First-principles data

Within PBE+D3(BJ), In2SeS (R3m) (remark: doubtful: the cell and its end members may not have kept one structure) is found to have an energy of mixing from InSe and InS in the R3m structure of 6.160 meV/atom.